Computed values

According to r²SCAN+rVV10, CuGe2Sb2 (space group I41/amd) has a volume of 25 Å³ per atom.
At the r²SCAN+rVV10 level, Mn2Sr3Sb2Te2 (space group R-3m) shows an energy of formation of -1.3 eV per atom.
At the DFT (r2SCAN) level, IrCu4O4 (space group Immm) shows an energy of formation of -0.6 eV per atom.
According to DFT (r2SCAN), SnZrGe2 (space group Cmcm) has a volume of 21 Å³ per atom.
According to hybrid DFT (HSE06), Zr2AlN (space group P63/mmc) has a theoretical band gap of 0.0 eV.
At the r²SCAN+U level, Ni2Sr2KO6 (space group P-1) shows a density of 4.99 g/cm³.
At the DFT (r2SCAN) level, AlZr6Ge (space group P-1) shows a volume of 21 Å³ per atom.
At the DFT (r2SCAN) level, Ti3B (space group Cmcm) shows a density of 4.53 g/cm³, a cohesive energy of 5.41 eV/atom and a states at Fermi level of 0.621 per eV per atom.